Computed values

hexagonal CsHfI3 (P63/mmc) / HSE06 hybrid DFT / DOS within ~0.2 eV of E_F 0.453 states/eV per atom